{"compound": "CaZn2WO6", "space_group": "R3, no. 146", "method": "r2SCAN+D3(BJ)", "formation enthalpy [eV atom⁻¹]": -2.28}
{"compound": "HfTi3Mo2Pt2", "space_group": "I4mm", "method": "r²SCAN", "formation enthalpy [eV atom⁻¹]": -0.65}
{"compound": "Ga5N2P3", "space_group": "R3m, no. 160", "method": "HSE06", "formation enthalpy [eV atom⁻¹]": -0.27}
{"compound": "Cs2HgI", "space_group": "Cmcm, no. 63", "method": "BEEF-vdW", "formation enthalpy [eV atom⁻¹]": -0.98}
{"compound": "NbTaW4", "space_group": "Cmmm, no. 65", "method": "r²SCAN", "formation enthalpy [eV atom⁻¹]": -0.09}
{"compound": "Pb5Sb2OTe", "space_group": "P4/mmm, no. 123", "method": "LDA", "formation enthalpy [eV atom⁻¹]": -0.30}
{"compound": "MoTiCN", "space_group": "P2/m, no. 10", "method": "PBEsol", "formation enthalpy [eV atom⁻¹]": -0.84}
{"compound": "Ag2ZnGeS4", "space_group": "Pc, no. 7", "method": "r2SCAN+SOC", "formation enthalpy [eV atom⁻¹]": -0.50, "lab value": "Ag2ZnGeS4 (phase not stated): formation enthalpy -449.2 kJ/mol (298 K)"}
{"compound": "Mo2N", "space_group": "Pmmn", "method": "r²SCAN", "formation enthalpy [eV atom⁻¹]": -0.36, "lab value": "Mo2N (phase not stated): formation enthalpy -19.5 kcal/mol (298 K)"}
{"compound": "In3Ga3Se2STe3", "space_group": "P1", "method": "rVV10", "formation enthalpy [eV atom⁻¹]": -0.38}
{"compound": "Sc4N2O3", "space_group": "C2/m", "method": "SevenNet-l3i5 (machine-learned potential)", "formation enthalpy [eV atom⁻¹]": -2.65}
{"compound": "Ag2SbAlSe4", "space_group": "I-4, no. 82", "method": "HSE06", "formation enthalpy [eV atom⁻¹]": -0.40}
{"compound": "Cs4Au2BiSb", "space_group": "Amm2, no. 38", "method": "PBEsol", "formation enthalpy [eV atom⁻¹]": -0.46}
{"compound": "TiRh7", "space_group": "Fm-3m", "method": "HSE06", "formation enthalpy [eV atom⁻¹]": -0.40}
{"compound": "Lu4SiGe3S4", "space_group": "I-42m, no. 121", "method": "PBEsol", "formation enthalpy [eV atom⁻¹]": -1.35}
{"compound": "Hf3TiN4", "space_group": "I4/mmm, no. 139", "method": "PET-OMAD-S (machine-learned potential)", "formation enthalpy [eV atom⁻¹]": -1.93}
{"compound": "CaPdTe", "space_group": "I41md", "method": "PBEsol", "formation enthalpy [eV atom⁻¹]": -1.03}
{"compound": "Ba4MgIn", "space_group": "P4/mmm, no. 123", "method": "SevenNet-0 (machine-learned potential)", "formation enthalpy [eV atom⁻¹]": -0.25}
{"compound": "Zn5S2Se2Te", "space_group": "R3m, no. 160", "method": "r2SCAN+D3(BJ)", "formation enthalpy [eV atom⁻¹]": -0.80}
{"compound": "GaSc4InN6", "space_group": "P3m1, no. 156", "method": "LDA", "remark": "doubtful: it includes the strain energy of another functional's geometry", "formation enthalpy [eV atom⁻¹]": -1.64}
{"compound": "RbLi2As", "space_group": "R-3m, no. 166", "method": "r²SCAN", "formation enthalpy [eV atom⁻¹]": -0.72}
{"compound": "Ag5Pb", "space_group": "R32", "method": "HSE06", "formation enthalpy [eV atom⁻¹]": 0.03}
{"compound": "Cd5HgSe4Te2", "space_group": "P3m1, no. 156", "method": "PBEsol+D3", "remark": "doubtful: it includes the strain energy of another functional's geometry", "formation enthalpy [eV atom⁻¹]": -0.38}
{"compound": "Cs2Bi2O5", "space_group": "P1, no. 1", "method": "r²SCAN", "formation enthalpy [eV atom⁻¹]": -1.33}
{"compound": "Ga2SbTe3Se", "space_group": "Cm, no. 8", "method": "LDA", "remark": "doubtful: it includes the strain energy of another functional's geometry", "formation enthalpy [eV atom⁻¹]": -0.15}
{"compound": "Y3Sb2Se", "space_group": "P-3m1, no. 164", "method": "r²SCAN", "formation enthalpy [eV atom⁻¹]": -1.63}
{"compound": "CsHgBrICl", "space_group": "P21/m, no. 11", "method": "PBEsol+D3(BJ)", "remark": "doubtful: it includes the strain energy of another functional's geometry", "formation enthalpy [eV atom⁻¹]": -1.24}
{"compound": "NaCaLaBr6", "space_group": "P3, no. 143", "method": "MACE-MPA-0 (machine-learned potential)", "formation enthalpy [eV atom⁻¹]": -2.05}
{"compound": "Mg2ScIn", "space_group": "P4/mmm, no. 123", "method": "r2SCAN+SOC", "formation enthalpy [eV atom⁻¹]": -0.31}
{"compound": "Nb2RuNi", "space_group": "P4/mmm, no. 123", "method": "PET-OMat-S (machine-learned potential)", "formation enthalpy [eV atom⁻¹]": -0.14}
{"compound": "YSc2InN4", "space_group": "I4/mmm, no. 139", "method": "PET-MAD-S 1.6 (machine-learned potential)", "formation enthalpy [eV atom⁻¹]": -1.54}
{"compound": "YRhZn", "space_group": "Cmcm, no. 63", "method": "WC", "remark": "doubtful: it includes the strain energy of another functional's geometry", "formation enthalpy [eV atom⁻¹]": -0.70}